Compound & Theory & Remark & Result \\
\hline
gas-phase reaction GaHF2 → GaHF + F & a collision-limit estimate on ωB97M(2)//PBE0-D3(BJ) & not checked against measurements & log10 of an upper bound on the high-pressure rate constant in s⁻¹ at 200 °C -41.4; log10 of an upper bound on the high-pressure rate constant in s⁻¹ at 300 °C -31.1; log10 of an upper bound on the high-pressure rate constant in s⁻¹ at 400 °C -24.0 \\
the reaction CH3CH* → CH3C* + H* on Ir(211) & harmonic transition-state theory on r²SCAN+rVV10//rev-vdW-DF2 & the same calculation in rev-vdW-DF2 missed its lab check on barriers & base-10 logarithm of the forward reaction rate constant in s⁻¹ at 200 °C 10.9; base-10 logarithm of the forward reaction rate constant in s⁻¹ at 300 °C 11.3; base-10 logarithm of the forward reaction rate constant in s⁻¹ at 400 °C 11.6; log10 of the reverse rate constant in s⁻¹ at 300 °C, per site at unit coverages 4.8 \\